Calculated properties

Q: What does r2SCAN give for hcp Mg (P6$_{3}$/mmc) (ε$_{biax}$ = +3% in the (0001) plane, all other strains zero) (remark: doubtful)?
A: The total energy per atom referenced to zero strain is 11.91 meV per atom.

Task: estimate the MS2 result for zinc-blende GaAs (F-43m) (-4.5% biaxial strain in the (001) plane, other dimensions held).
Answer: total energy per atom referenced to zero strain 55.38 meV per atom and mean in-plane stress σ$_{∥}$ (positive = tensile) -9.855 GPa

Task: estimate the AM05 result for cubic ZnS (uniaxially strained by +1% along [111], zero transverse strain).
Answer: total energy per atom referenced to zero strain 0.777 meV per atom and tension-positive uniaxial stress 1.221 GPa

Task: estimate the EAM (force field) result for Al (Fm-3m) (+1.5% biaxial strain in the (001) plane, other dimensions held).
Answer: total energy per atom referenced to zero strain 4.018 meV per atom and mean in-plane stress σ$_{∥}$ (positive = tensile) 2.528 GPa

Q: What does GFN1-xTB (tight binding) give for zinc-blende AlAs (F$\bar{4}$3m) ((111)-plane biaxial strain: +0.8%)?
A: The total energy per atom referenced to zero strain is 1.013 meV per atom and the mean in-plane stress σ$_{∥}$ (positive = tensile) is 0.965 GPa.

Q: What does PET-MAD-S 1.6 (machine-learned potential) give for Al$_{2}$PAs (P$\bar{4}$m2) (ε$_{biax}$ = +4.5% in the (001) plane, all other strains zero)?
A: The total energy per atom referenced to zero strain is 41.64 meV per atom and the mean in-plane stress σ$_{∥}$ (positive = tensile) is 6.312 GPa.

Q: What does r2SCAN give for KO3Br (R3m) (+1.2% biaxial strain in the (0001) plane)?
A: The total energy per atom referenced to zero strain is 0.627 meV per atom and the mean in-plane stress σ$_{∥}$ (positive = tensile) is 0.559 GPa.

Q: What does LDA give for cubic CdTe ((001)-plane biaxial strain: -2%)?
A: The total energy per atom referenced to zero strain is 3.841 meV per atom and the mean in-plane stress σ$_{∥}$ (positive = tensile) is -0.955 GPa.

Q: What does PBEsol+D3(BJ) give for Janus SnSSe ((0001)-plane biaxial strain: +3%)?
A: The total energy per atom referenced to zero strain is 14.93 meV per atom and the mean in-plane stress σ$_{∥}$ (positive = tensile) is 3.375 GPa.

Q: What does vdW-DF-cx give for 3C-SiC (F-43m) (+1.5% uniaxial strain along [111])?
A: The total energy per atom referenced to zero strain is 3.862 meV per atom and the tension-positive uniaxial stress is 7.664 GPa.

Task: estimate the MACE-MPA-0 (machine-learned potential) result for Cu (Fm$\bar{3}$m) ((001)-plane biaxial strain: -0.8%).
Answer: total energy per atom referenced to zero strain 0.514 meV per atom and mean in-plane stress σ$_{∥}$ (positive = tensile) -0.883 GPa

Q: What does PET-OMAD-S (machine-learned potential) give for InGaP$_{2}$ (P3m1) (ε_[0001] = +2.4%, uniaxial)?
A: The total energy per atom referenced to zero strain is 5.481 meV per atom and the tension-positive uniaxial stress is 3.206 GPa.